Computed values

Task: estimate the result of a mean-field microkinetic model on optB88-vdW//rev-vdW-DF2 (worse than guessing on published processes) for the thermal Ni(iPr-dad)2/O2/H2 ALD process for Ni on Ni(111) (doses: 10 Pa for 2 s then 100 Pa for 10 s then 100 Pa for 10 s, with 5 s purges, iPr-dad: 1,4-diisopropyl-1,4-diazabutadiene) (remark: this model missed its lab check; the model has no sink for the precursor's carbon, so any that stays limits growth; no growth of Ni, with solid C favoured; that may be false, as this functional puts deposition too far uphill).
Answer: net growth per cycle of nickel at a deposition temperature of 100 °C 0.00 atoms/nm²

Task: estimate the detailed balance with unit sticking on rev-vdW-DF2 result for MoO2(acac)2 adsorbed on Mo(111) (acac: acetylacetonate) (remark: this method missed its lab check on binding energies; some starts fell apart, so it may be short-lived).
Answer: log10 k_des(200 °C) in s⁻¹ -52.7, log10 k_des(300 °C) in s⁻¹ -39.5 and log10 k_des(400 °C) in s⁻¹ -30.3

Q: What does PBEsol give for an ordered alloy with Cr on 1 of 16 Ru sites in Ru (P63/mmc) (neutral Ru15Cr cell of symmetry P-6m2, in tension along [0001], other stresses relaxed)?
A: The Cauchy stress at 10.5% tensile strain is 44.3 GPa, the Cauchy stress at 11% tensile strain is 44.9 GPa, the Cauchy stress at 11.4% tensile strain is 44.6 GPa, the Cauchy stress at 11.6% tensile strain is 44.2 GPa, the Cauchy stress at 11.8% tensile strain is 44.3 GPa and the Cauchy stress at 12.1% tensile strain is 43.8 GPa.

Task: estimate the HISS result for the (C_i–Zn_Si) defect complex in elemental silicon (net spin 1 μB at charge +1 and 0 μB at charge 0) (remark: it has rearranged away from the named sites; the same atoms are lower as another defect; such values missed their lab check).
Answer: spectral width of the emission at T = 0 K (e⁻ capture, initial q = +1) 0.14 eV and emission bandwidth at 0 K for hole capture by a center of charge 0 0.11 eV

Task: estimate the r2SCAN+rVV10 result for the reaction Li* + F* + CH3COOH(g) → Li vacancy + Li(CH3COO)(g) + HF(g) at a top Li atom (originally bonded to 5 F) on LiF(100) (1.18 nm² cell) (remark: this method missed its lab check on which materials etch).
Answer: ΔE_rxn per atom removed (overall reaction) 3.79 eV

Q: What does LAK on r2SCAN geometries give for an In atom (bonded to 6 O; 2.85 Å from the defect) at interstitial H (charge +1; as a hydroxyl; nearest metals Zn at 2.4 Å, In at 2.6 Å, Zn at 2.8 Å, In at 2.9 Å and In at 2.9 Å) in amorphous InZnO_x (In/Zn = 2/1) (remark: such values missed their lab check, which had only other elements; a learned potential made the glass)?
A: The indium-115 quadrupolar coupling C_Q is -276 MHz.

Q: What does r2SCAN on HSE06 geometries give for the (F_O–C_O) defect complex in o-hafnium(IV) oxide (Pca2_1, orthorhombic) (charge +2, spin 1/2, on the O site with 3 Hf at a mean 2.10 Å and the O site with 3 Hf at a mean 2.10 Å, about C1 symmetry, nucleus: Hf with 6 O at 2.04 to 2.26 Å and 1 C at 2.47 Å, 2.47 Å from the atom with the most spin) (remark: the electron may be partly the host's own; the isotropic part lacks core polarization)?
A: The Hf-177 isotropic HFCC is 99.6 MHz and the ¹⁷⁷Hf dipolar HFC A_dip (A∥ = A_iso + 2A_dip) is 8.41 MHz.

Task: estimate the r2SCAN result for a C_O center in hafnium zirconate (Pc, monoclinic) (on the O site with 2 Hf + 2 Zr neighbours at a mean 2.19 Å, net spin 1 μB at charge +5 and 0 μB at charge +4) (remark: it has rearranged away from the named sites; one charge is never the lowest (negative U); an unsure charge correction; a lower structure may be missing; such barriers missed their lab check, and real ones can be far lower).
Answer: electron capture barrier E_b (classical, CCD, initial charge state q = +5) 0.95 eV and activation barrier for capture of an electron at charge +5, Marcus model 0.68 eV

Task: estimate the r2SCAN + one-dimensional multiphonon theory with HSE06 coupling result for Mn on Zr's site in monoclinic ZrO2 (P21/c) (net spin 3 μB at charge 0 and 4 μB at charge -1) (remark: from an extrapolated curve; depends on where the coupling is taken; such values missed their lab check badly, and real capture can be far faster).
Answer: direct multiphonon-emission cross section for conduction-band electron capture at 300 K, q = 0 4.9e-18 cm²

Q: What does r2SCAN+rVV10 on rescaled PBEsol geometries give for the (597) cobalt disilicide surface (fluorite structure, unreconstructed, terrace ending in a whole Si-Co-Si layer, vicinal to (111), second lowest-energy edge termination in PBEsol at midway chemical potentials, whose least coordinated atom is Si with 5 neighbours, stoichiometric) (remark: not checked against measurements)?
A: The surface energy σ is 2.2 J m⁻².

Task: estimate the r2SCAN result for a Ga atom (bonded to 4 O; 2.92 Å from the defect) at an O vacancy (charge +2; the missing O was bonded to 1 In and 2 Ga; nearest metals In at 2.2 Å, Ga at 2.4 Å, Ga at 2.8 Å, Ga at 2.9 Å and Zn at 3.0 Å) in amorphous In-Ga-Zn oxide (In:Ga:Zn = 1:3:2) (remark: not checked against measurements; a learned potential made the glass; without the cell's charged background, about 0.2 eV higher per unit of positive charge; with the core hole its sign may differ).
Answer: initial-state chemical shift of the Ga 1s binding energy from its mean in the defect-free film -0.19 eV and change in the atom's initial-state Ga 1s binding energy on introducing the defect 0.10 eV

Q: What does HSE06 give for an O atom (bonded to 1 Si at 1.60 Å and 1 P at 1.60 Å with an angle of 148°; bonded to the added P; 3.0 Å into the amorphous SiO2 from the interface) at a Si dangling bond (backed by three O) with P in place of the Si (charge 0; 4.3 Å into the amorphous SiO2 from the interface) in a stack of SiO2 on strained Si0.75Ge0.25(110) lattice-matched in plane to Si (remark: one small model of the interface)?
A: The ground-state intrinsic atomic orbital (IAO) charge on the oxygen atom is -0.87 e.

Q: What does binary-encounter-Bethe (BEB) theory on G0W0 levels//ωB97X-D3(BJ) give for gaseous PbI3 (name: lead triiodide) (remark: not checked against measurements; too low, as an outer core shell is left out)?
A: The E(σ_max) for electron-impact ionization is 50 eV.

Q: What does rev-vdW-DF2 give for magnesium cluster (n = 5) on a bare InP(110) substrate (lowest form found, unreacted with the surface) (remark: the same calculation in r2SCAN+rVV10 missed its lab check; the intact adatom is only metastable; a larger cell may hold a lower, longer shape; the flat form isn't level)?
A: The binding energy per atom relative to isolated adatoms (positive = bound) is -0.09 eV.

Q: What does HSE06 give for a C_O center in hexagonal lanthanum sesquioxide (net spin 0 μB at charge +4 and 1 μB at charge +3, in a metastable form at charge +4) (remark: one charge is never the lowest (negative U))?
A: The (+3/+4) thermodynamic transition level above the valence band edge is 2.70 eV and the (+3/+4) thermodynamic transition level below the conduction band edge is 2.53 eV.

Q: What does rev-vdW-DF2 give for a 5-atom Nb cluster on bare Ge(100), with buckled dimers (p(2×2)) (lowest form found, unreacted with the surface) (remark: the same calculation in r2SCAN+rVV10 missed its lab check; an atom lies within the surface; rests on an intact structure that is metastable against reacting with the surface)?
A: The E_form per atom (vs. bulk metal) is 0.95 eV and the ΔE of fission into supported clusters of size 3 and 2 is 0.84 eV.

Q: What does DD-PBE0 on HSE06 geometries give for Ga on In's site next to N on O's site in bixbyite In2O3 (Ia-3) (charge +3, spin 1, on the In site with 6 O at a mean 2.19 Å, about C1 symmetry, nucleus: In with 5 O at 2.09 to 2.17 Å, 2.87 Å from the atom with the most spin) (remark: the ground state is unsure)?
A: The ¹¹⁵In nuclear quadrupole coupling constant is 237 MHz and the spin density integrated over the atom's Voronoi cell is 0.010 electrons.

Task: estimate the r2SCAN result for interstitial H near the interface of SiO2 on Si(111) (5.2 Å into the amorphous SiO2 from interface 1, bonded to 1 H at charge +1, bonded to 1 H at charge -1) (remark: one site in one model; shallow levels aren't counted; its rebonding leaves an atom further out short of a bond; the defect moves or rebonds away from this site).
Answer: preferred charge state for a Fermi level at the Si valence-band edge 0.00 e and stable defect charge at the n-type limit of the Si gap (E_F = E_CBM) -1 e

Task: estimate the r2SCAN+rVV10//rev-vdW-DF2 result for AlH(CH3)2 adsorbed on the (100) facet of NiAl with Al as the terminating layer (remark: the same calculation in rev-vdW-DF2 missed its lab check on binding energies; some starts fell apart, so it may be short-lived).
Answer: harmonic-oscillator adsorption free energy at 10 Pa, 200 °C -1.09 eV, harmonic-oscillator adsorption free energy at 10 Pa, 300 °C -0.81 eV and harmonic-oscillator adsorption free energy at 10 Pa, 400 °C -0.55 eV

Q: What does r2SCAN+rVV10 give for Sr and Sn co-doped wurtzite GaN (4.17% and 4.17% of cation sites, respectively) (stress-free, one quasi-random Ga44Sr2Sn2N48 cell, uniform polarization reversal through the layered hexagonal structure)?
A: The saddle-point volume per cation site is 23.09 Å3, the axial ratio c/a at the transition state is 1.412 and the calculated band gap (at the transition state) is 1.6 eV.

Task: estimate the r2SCAN+rVV10 result for an N atom (in C10H24N3W; bonded to C and W; accepting an H bond from O; one of 2 alike) of the adsorbed product of the step O-H* + W(NtBu)2(NMe2)2 → O-W(NtBu)2(NMe2)* + HNMe2 on hydroxylated α-Al2O3(0001) surface with 15.3 bridging OH groups per nm² (coverage 0.73 per nm²) (remark: the product may have lower forms).
Answer: r(N-C) 1.44 Å, r(N-W) 1.78 Å, H···A hydrogen-bond length (accepted from O) 1.99 Å and height relative to the topmost heavy atom of the surface before adsorption 2.4 Å

Task: estimate the r2SCAN with semicore states result for a Ga atom (bonded to 4 O at 1.82 to 1.87 Å) in amorphous GaZnO_x (Ga/Zn = 1/2) (defect-free, quenched sample 3) (remark: such values missed their lab check; a learned potential made the glass; the sign means little, as η is near 1).
Answer: ⁷¹Ga C_Q -19.5 MHz

Task: estimate the optB88-vdW//rev-vdW-DF2 result for the H-elimination step cyclo[CH2CH2CH2CH2CH2CH]* → cyclo[CH2CH2CH2CH2CHCH]* + H* on an Ir(100) slab (remark: the same calculation in rev-vdW-DF2 missed its lab check).
Answer: activation energy from the adsorbed reactant 0.42 eV

Q: What does HSE06 at r2SCAN's lattice give for an O_i center in gallium mononitride (charge -2, C3v symmetry)?
A: The average distance between the defect O atom and 3 neighboring Ga atoms is 1.885 Å.

Q: What does RPBE on r2SCAN geometries give for vacancy-mediated migration of Nb in rhodium aluminide (Pm-3m, cubic) (on Al's site, paired with a vacancy of Al, rich limits set by the pure elements or spontaneous vacancies, ignoring other compounds) (remark: the same calculation in r2SCAN missed its lab check; diffusion in real samples may be far faster)?
A: The activation energy of diffusion with equilibrium vacancies, Rh-rich is 2.61 eV and the activation energy of diffusion with equilibrium vacancies, Al-rich is 4.20 eV.

Q: What does PBEsol give for B on Ga's site in alpha-Ga2O3 (R-3c) (charge +4, B relaxed off the site) (remark: rough, as an atom is too loosely held to be harmonic)?
A: The B–O bond-stretching force constant (closest O atom among the neighbours of B and of its original site) is 19.9 eV/Å², the spring constant for stretching between boron and the 2nd closest oxygen atom adjacent to it or to its initial position is 12.7 eV/Å², the stretching constant k(B–O) for the 3rd nearest O among atoms neighboring B or its starting site is 11.4 eV/Å², the B–O bond-stretching force constant (4th closest O atom among the neighbours of B and of its original site) is 1.7 eV/Å², the B–O bond-stretching force constant (5th closest O atom among the neighbours of B and of its original site) is 2.0 eV/Å² and the B–Ga bond-stretching force constant (closest Ga atom among the neighbours of B and of its original site) is 6.1 eV/Å².

Task: estimate the HSE06 result for a Pd_i center in rutile germanium(IV) oxide (remark: a further charge may be stable; a lower state may be missing; this method missed its lab check).
Answer: maximum stable charge state, q_max 4 e and lowest stable charge state 0.00 e

Q: What does r2SCAN+rVV10 give for the reaction AlMe2* → AlMe* + Me* (further dissociation; following AlMe3 → AlMe2* + Me*; the grafted Al is bonded to two Al of the surface) on clean (111) surface of Al (1.10 nm² cell)?
A: The d(Al–C) at the TS (bond cleaved) is 2.60 Å and the lower bound on the imaginary mode frequency at the first-order saddle point is 141 cm⁻¹.

Q: What does HSE06 give for the (C_i–As_Si) defect complex in 4H-carborundum (in its lowest form at each charge) (remark: the spin is unsure; the pair may not be bound; not checked against measurements)?
A: The formation energy change ΔE_form at the VBM for defect charge +1 and a -1.5% hydrostatic change in cell volume is 331 meV, the formation energy change ΔE_form at the VBM for defect charge +1 and a +1.5% hydrostatic change in cell volume is -322 meV, the E_form(ε_biax = -2%) − E_form(ε_biax = 0), (001) plane, q = +1, E_F = E_V is 926 meV, the E_form(ε_biax = +2%) − E_form(ε_biax = 0), (001) plane, q = +1, E_F = E_V is -721 meV, the E_form(ε = -1%) − E_form(ε = 0), uniaxial σ ∥ [100], q = +1, E_F = E_V, lowest-energy orientation is 129 meV and the E_form(ε = +1%) − E_form(ε = 0), uniaxial σ ∥ [100], q = +1, E_F = E_V, lowest-energy orientation is -181 meV.

Q: What does r2SCAN on r2SCAN+rVV10 geometries give for a C atom (in C3H9ClSbSeSi; bonded to 3 H and Si; one of 3 alike) of the adsorbed product of the step O-SbCl2* + Se(SiMe3)2 → O-SbCl(Se(SiMe3))* + SiMe3Cl (earlier: SbCl3 binds at O-H and loses Cl as HCl) on (101) face of alpha-cristobalite SiO2 carrying 4.9 hydroxyls per square nanometre as single silanols (coverage 0.61 per nm²) (remark: the product may have lower forms)?
A: The Bader atomic charge q(C) in the electronic ground state is -0.67 e and the full span of initial-state C 1s XPS shifts within the set of like atoms (highest − lowest) is 0.23 eV.

Task: estimate the transition-state theory on PBEsol result for an isolated Nb adatom at the B-type step (triangular microfacet) on Ti(0001) (remark: the same calculation in r2SCAN+rVV10 missed its lab check on barriers; the adatom is metastable, as it's lower once it enters or rearranges the surface; the program warned about an electronic state; only a scale, as the barrier is under 3 kT).
Answer: terrace diffusion hop rate per path at 25 °C 5.8e+11 s⁻¹, terrace diffusion hop rate per path at 100 °C 7.8e+11 s⁻¹, terrace diffusion hop rate per path at 250 °C 1.1e+12 s⁻¹ and terrace diffusion hop rate per path at 400 °C 1.3e+12 s⁻¹

Task: estimate the HSE06 on r2SCAN geometries result for an O atom (bonded to 4 In; 3.73 Å from the defect) at interstitial H (charge +1; as a hydroxyl; nearest metals Zn at 2.3 Å, In at 2.4 Å, In at 2.6 Å, In at 2.7 Å and In at 3.5 Å) in non-crystalline In–Ga–Zn oxide with [In]:[Ga]:[Zn] = 3:2:1 (remark: such values missed their lab check; a learned potential made the glass).
Answer: ¹⁷O quadrupolar coupling constant C_Q -1.69 MHz